compound & symmetry & system & functional & remark & substitution energy [eV] \\
\hline
Bi$_{2}$Pt$_{2}$O$_{7}$ & Fd$\bar{3}$m & cadmium-for-bismuth substitution, sublattice concentration 1/8 & r2SCAN meta-GGA & - & -0.44 \\
Sc$_{5}$Ge$_{3}$ & P6$_{3}$/mcm & indium-for-scandium substitution (8-fold site), sublattice concentration 1/20 & DFT (PBEsol) & - & 1.64 \\
PtTeSe$_{4}$ & C2/m & antimony-for-selenium substitution (2-fold site), sublattice concentration 1/24 & r2SCAN+D3(BJ) & doubtful: it includes the strain energy of another functional's geometry & -0.19 \\
Ni$_{5}$GeSi & P4/mmm & aluminum-for-germanium substitution, sublattice concentration 1/4 & DFT (PBEsol) & - & -0.41 \\
NiTi & Pnma & molybdenum-for-titanium substitution, sublattice concentration 1/16 & PET-OMat-S (machine-learned potential) & - & 1.08 \\
Ni$_{3}$Sn & I4/mmm & lead-for-tin substitution, sublattice concentration 1/8 & r2SCAN meta-GGA & - & 1.24 \\
MgTi3C & Pm-3m & Pb substituting for Mg, 1 in 7 & r2SCAN+SOC & doubtful: it includes the strain energy of another functional's geometry & -1.13 \\
YMnGe & Pnma & iron-for-manganese substitution, sublattice concentration 1/8 & r2SCAN meta-GGA & doubtful: it includes the strain energy of another functional's geometry & 0.53 \\
La3Ni7Cu2 & C2/m & Ag substituting for Ni (6-fold site), 1 in 21 & r2SCAN meta-GGA & - & 0.62 \\
ZrNbRuC & P-6m2 & W substituting for Nb, 1 in 8 & r2SCAN meta-GGA & - & 0.91 \\
Bi2Si3O9 & P63/m & H substituting for O (next to 2 Si), 1 in 18 & DFT (PBEsol) & - & 6.44 \\
A15 Nb$_{3}$Ge & - & cadmium-for-niobium substitution, sublattice concentration 1/24 & DFT (PBEsol) & - & 0.85 \\
Au$_{2}$Ag & I4/mmm & lithium-for-silver substitution, sublattice concentration 1/9 & r2SCAN+SOC & doubtful: it includes the strain energy of another functional's geometry & -1.00 \\
Mg$_{2}$Ni$_{3}$In$_{3}$ & P6$_{3}$/mcm & silicon-for-indium substitution, sublattice concentration 1/12 & mBEEF & doubtful: it includes the strain energy of another functional's geometry & -0.19 \\
Ba$_{2}$IrGaN & P4/mmm & strontium-for-barium substitution, sublattice concentration 1/12 & DFT-LDA & doubtful: it includes the strain energy of another functional's geometry & -0.06 \\
InGaZnO$_{4}$ & R3m & bromine-for-oxygen substitution (next to 3 Ga), sublattice concentration 1/28 & DFT (PBEsol) & - & 5.39 \\
stannite Cu$_{2}$CdSnSe$_{4}$ & - & vanadium-for-copper substitution, sublattice concentration 1/8 & GAM & doubtful: it includes the strain energy of another functional's geometry & 0.66 \\
YbZn$_{11}$ & I4$_{1}$/amd & gallium-for-zinc substitution (site 1 of 3), sublattice concentration 1/22 & r2SCAN+D4 & doubtful: it includes the strain energy of another functional's geometry & 0.23 \\
BaCu$_{6}$SeTe$_{6}$ & P2 & antimony-for-tellurium substitution (site 2 of 4), sublattice concentration 1/12 & DFT (PBEsol) & - & 0.67 \\
Sn2Sb2STe4 & P-3m1 & Se substituting for Te (6-fold site), 1 in 16 & MACE-MPA-0 (machine-learned potential) & doubtful: it includes the strain energy of another functional's geometry & -0.19 \\
HfFeCo$_{4}$ & F$\bar{4}$3m & gold-for-cobalt substitution, sublattice concentration 1/16 & r2SCAN meta-GGA & - & 0.80 \\
Ru$_{3}$Sn$_{7}$ & Im$\bar{3}$m & silicon-for-tin substitution (7-fold site), sublattice concentration 1/28 & r2SCAN meta-GGA & - & 0.10 \\
MgPt$_{5}$Pd$_{2}$ & C2/m & nickel-for-palladium substitution, sublattice concentration 1/8 & DFT (PBEsol) & - & 0.21 \\
Y$_{7}$Au$_{2}$Te$_{2}$ & Imm2 & silver-for-gold substitution, sublattice concentration 1/6 & r2SCAN+rVV10+SOC & doubtful: it includes the strain energy of another functional's geometry & 1.57 \\
Sr$_{2}$ZrPbO$_{6}$ & P2$_{1}$/c & bismuth-for-zirconium substitution, sublattice concentration 1/4 & DFT (PBEsol) & - & 7.80 \\
GaAl$_{2}$P$_{3}$ & Pm & sulfur-for-phosphorus substitution (site 4 of 6), sublattice concentration 1/12 & DFT-LDA & doubtful: it includes the strain energy of another functional's geometry & 0.13 \\
NiAs-type AlAs & P6$_{3}$/mmc & selenium-for-aluminum substitution, sublattice concentration 1/18 & r2SCAN meta-GGA & doubtful & 2.12 \\
K2H6CoP2O8 & C2/m & N substituting for O (2-fold site), 1 in 16 & HSE06 hybrid DFT & - & 3.93 \\
Ti$_{2}$As & P31m & molybdenum-for-titanium substitution (11-fold site), sublattice concentration 1/18 & PET-MAD-S 1.6 (machine-learned potential) & - & 1.38 \\
Fe$_{4}$TiSi$_{3}$ & P4/mmm & phosphorus-for-silicon substitution (site 1 of 3), sublattice concentration 1/12 & r2SCAN meta-GGA & - & 1.16 \\
BaLaPd$_{2}$Sb$_{2}$ & P$\bar{3}$m1 & lead-for-antimony substitution, sublattice concentration 1/8 & DFT (PBEsol) & doubtful & 1.21 \\
BaCuZnAl & R3m & silicon-for-aluminum substitution, sublattice concentration 1/8 & r2SCAN+SOC & doubtful: it includes the strain energy of another functional's geometry & 0.04 \\